Computed values

At the GGA-PBEsol level, Ca4AuCu in I422 (-2% biaxial strain in the (001) plane) shows a lowest optical phonon at the zone centre (negative if imaginary) of -34.34 cm⁻¹.
According to r²SCAN, Al$_{2}$As$_{2}$Sr in P6$_{3}$/mmc has a lowest optical phonon at the zone centre (negative if imaginary) of 47.98 cm⁻¹.
At the r²SCAN level, Ge$_{7}$Si in Pmm2 shows a formation energy of 0.00 eV per atom.
At the GGA-PBEsol level, ferroelectric LiO$_{3}$Ta (remark: without LO-TO splitting) shows a highest zone-center phonon of 903 cm⁻¹.
According to GGA-PBEsol, Co$_{3}$Ga$_{4}$Mn in P4/mmm (+3% uniaxial strain along [001], other dimensions held) has a magnetic moment of 0.31 μB per atom.
At the GGA-PBEsol level, GaP$_{4}$Tl$_{3}$ in Pm shows a formation energy of 0.09 eV per atom.
According to r²SCAN, Cl$_{3}$Cs$_{2}$I$_{3}$Te in Fmm2 has a hole mass (harmonic mean over directions) of 1.285 m_e.
At the DFT-LDA level, GeRu$_{2}$Zn in P4/mmm shows a volume of 13.1 Å³ per atom.
At the HSE level, SrSn2 in P-3m1 shows a volume of 33.1 Å³ per atom.
According to AFQMC, Be$_{2}$N$_{3}$SbSi$_{2}$ in C2 has a cohesive energy of 4.883 eV/atom.
At the HSE level, ScZnAlO4 in R3m (-3.6% uniaxial strain along [0001], other dimensions held) shows a theoretical smallest direct gap of 5.337 eV.
At the N12 level, K4Cu4SeS3 in Imm2 (-2.4% biaxial strain in the (010) plane) shows a volume of 21.1 Å³ per atom.
At the SCAN level, Ag$_{2}$B in P6$_{3}$/mmc shows a density of states within about 0.2 eV of the Fermi level of 0.334 states/eV per atom.
According to GFN1-xTB (tight binding), AlGa$_{6}$N$_{8}$Y in P$\bar{4}$2m has an elastic constant C44 of 37.01 GPa, a Poisson's ratio (Hill average) of 0.334, a longitudinal speed of sound in a polycrystal of 5.337 km/s, a transverse speed of sound in a polycrystal of 2.663 km/s and an elastic Debye temperature of 382.3 K.
According to DFT-LDA, ZnPb4Se2Te3 in I-4m2 (on the lattice of ZnHg4Se2Te3) has a density of states within about 0.2 eV of the Fermi level of 0.174 states/eV per atom.
According to r²SCAN, BeLiO$_{4}$V in I$\bar{4}$ (+2.25% biaxial strain in the (100) plane, other dimensions held) has a theoretical band gap of 3.96 eV.